Calculated properties

| formula | case | functional | remark | result |
|---|---|---|---|---|
| melt-quenched amorphous InGaZnO$_{4}$ (quench rate 3 K/ps) | O atom (of those within 4 Å) whose 1s level changes most at an O vacancy (charge 0) | r²SCAN with a full core hole | such values missed their lab check; a learned potential made the glass; some sites may ionize in a larger cell; some sites include a lasting rearrangement of the glass | shift of the onset of the O K-edge absorption (relative to the same atom without the defect, mean over the 5 sites where it's bonded to 1 In and 2 Ga) -0.32 eV; shift of the onset of the O K-edge absorption (relative to the same atom without the defect, mean over the 6 sites where it's bonded to 1 In, 1 Ga and 1 Zn) -0.43 eV; shift of the centroid of the O K-edge absorption (relative to the same atom without the defect, mean over 31 sites) -0.04 eV; shift of the centroid of the O K-edge absorption (relative to the same atom without the defect, lowest of 31 sites) -0.39 eV; shift of the centroid of the O K-edge absorption (relative to the same atom without the defect, highest of 31 sites) 0.39 eV |
| amorphous In-Zn-O with In:Zn = 1:1 | O atom (neighbours Zn at 2.04 Å (which has 4 O), Zn at 2.05 Å (4 O), Zn at 2.07 Å (4 O), In at 2.07 Å (4 O); 2.31 Å from the defect) at an O vacancy (charge +2; the missing O was bonded to 2 In and 2 Zn; nearest metals In at 2.1 Å, In at 2.2 Å, Zn at 2.4 Å, Zn at 2.7 Å and Zn at 3.3 Å) | r²SCAN with a full core hole | such values missed their lab check; a learned potential made the glass | shift of the onset of the O K-edge absorption (relative to the same atom without the defect) -1.12 eV; shift of the centroid of the O K-edge absorption (relative to the same atom without the defect) 0.20 eV |
| amorphous In2O3 | O atom (neighbours In at 2.11 Å (which has 5 O), In at 2.18 Å (5 O), In at 2.27 Å (6 O), In at 2.27 Å (6 O); 2.71 Å from the defect) at an O vacancy (charge 0; the missing O was bonded to 4 In; nearest metals In at 2.0 Å, In at 2.1 Å, In at 2.3 Å, In at 2.8 Å and In at 3.4 Å) | r²SCAN with a full core hole | such values missed their lab check; a learned potential made the glass; the structure isn't a minimum in HSE06; it may ionize in a larger cell | shift of the onset of the O K-edge absorption (relative to the same atom without the defect) -0.65 eV; shift of the centroid of the O K-edge absorption (relative to the same atom without the defect) -0.30 eV |
| amorphous In-Zn-O with In:Zn = 1:2 | O atom (neighbours Zn at 1.93 Å (which has 4 O), Zn at 2.01 Å (5 O), Zn at 2.10 Å (4 O), In at 2.14 Å (5 O); 2.03 Å from the defect) at an O vacancy (charge +2; the missing O was bonded to 2 In and 2 Zn; nearest metals In at 2.4 Å, In at 2.4 Å, Zn at 2.5 Å, Zn at 2.5 Å and Zn at 2.8 Å) | r²SCAN with a full core hole | such values missed their lab check; a learned potential made the glass; includes a lasting rearrangement of the glass | shift of the onset of the O K-edge absorption (relative to the same atom without the defect) 0.21 eV; shift of the centroid of the O K-edge absorption (relative to the same atom without the defect) -0.51 eV |
| amorphous Ga-Zn-O with Ga:Zn = 1:1 | O atom (neighbours Ga at 1.80 Å (which has 4 O), Zn at 1.91 Å (4 O), Zn at 1.91 Å (4 O); 3.32 Å from the defect) at an O vacancy (charge +2; the missing O was bonded to 1 Ga and 2 Zn; nearest metals Zn at 2.5 Å, Zn at 2.5 Å, Ga at 2.8 Å, Ga at 3.1 Å and Ga at 3.4 Å) | r²SCAN with a full core hole | such values missed their lab check; a learned potential made the glass; includes a lasting rearrangement of the glass | shift of the onset of the O K-edge absorption (relative to the same atom without the defect) -0.63 eV; shift of the centroid of the O K-edge absorption (relative to the same atom without the defect) 0.03 eV |
| amorphous In-Ga-O with In:Ga = 3:1 | O atom (of a hydroxyl; neighbours In at 2.18 Å (which has 6 O), In at 2.20 Å (6 O), In at 2.24 Å (6 O); H at 1.022 Å; 1.02 Å from the defect) at interstitial H (charge +1; as a hydroxyl; nearest metals In at 2.4 Å, In at 2.4 Å, In at 2.8 Å, In at 2.9 Å and In at 2.9 Å) | LAK with a full core hole on r²SCAN geometries | such values missed their lab check; a learned potential made the glass | shift of the onset of the O K-edge absorption (relative to the same atom without the defect) 1.42 eV; shift of the centroid of the O K-edge absorption (relative to the same atom without the defect) 1.55 eV |
| amorphous In-Ga-O with In:Ga = 2:1 | O atom (of a hydroxyl; neighbours In at 2.12 Å (which has 6 O), In at 2.17 Å (6 O), In at 2.34 Å (6 O); H at 0.998 Å; 1.0 Å from the defect) at interstitial H (charge +1; as a hydroxyl; nearest metals In at 2.4 Å, In at 2.4 Å, In at 2.7 Å, Ga at 2.7 Å and Ga at 2.9 Å) | r²SCAN with a full core hole | such values missed their lab check; a learned potential made the glass | shift of the onset of the O K-edge absorption (relative to the same atom without the defect) 2.06 eV; shift of the centroid of the O K-edge absorption (relative to the same atom without the defect) 1.11 eV |
| amorphous In-Ga-Zn oxide (In:Ga:Zn = 2:1:1) | O atom (neighbours In at 2.01 Å (which has 5 O), In at 2.12 Å (4 O), In at 2.15 Å (6 O); 3.02 Å from the defect) at an O vacancy (charge 0; the missing O was bonded to 3 In and 1 Ga; nearest metals In at 1.8 Å, Ga at 1.9 Å, In at 2.6 Å, In at 3.4 Å and In at 3.6 Å) | r²SCAN with half a core hole | such values missed their lab check; a learned potential made the glass | shift of the onset of the O K-edge absorption (relative to the same atom without the defect) -0.73 eV; shift of the centroid of the O K-edge absorption (relative to the same atom without the defect) 0.00 eV |
| amorphous In-Ga-Zn oxide (In:Ga:Zn = 2:1:3) | O atom (of a hydroxyl; neighbours Ga at 2.04 Å (which has 5 O), Zn at 2.17 Å (6 O), In at 2.36 Å (5 O); H at 0.972 Å; 0.97 Å from the defect) at interstitial H (charge +1; as a hydroxyl; nearest metals Ga at 2.5 Å, In at 2.5 Å, Ga at 2.8 Å, Zn at 2.9 Å and In at 2.9 Å) | r²SCAN with half a core hole | such values missed their lab check; a learned potential made the glass | shift of the onset of the O K-edge absorption (relative to the same atom without the defect) 2.00 eV; shift of the centroid of the O K-edge absorption (relative to the same atom without the defect) 1.20 eV |
| amorphous In-Ga oxide (In:Ga = 1:2) | O atom (of a hydroxyl; neighbours Ga at 1.93 Å (which has 5 O), In at 2.41 Å (7 O); H at 0.971 Å; 0.97 Å from the defect) at interstitial H (charge +1; as a hydroxyl; nearest metals Ga at 2.3 Å, In at 2.7 Å, Ga at 3.1 Å, In at 3.3 Å and Ga at 3.3 Å) | r²SCAN with half a core hole | such values missed their lab check; a learned potential made the glass | shift of the onset of the O K-edge absorption (relative to the same atom without the defect) 2.52 eV; shift of the centroid of the O K-edge absorption (relative to the same atom without the defect) 1.31 eV |